KYZr$_2$O$_6$ [Amm2, orthorhombic] / LAK / harmonic average of the effective mass of holes over crystal directions 1.707 m₀